beryllium oxide (Fm-3m) was studied in PBEsol (remark: doubtful; without LO-TO splitting), where its top zone-centre optical mode equals 143 cm-1. Experimentally, BeO (bromellite, P63mc) has a highest zone-centre phonon of 1097 cm⁻¹ (Raman).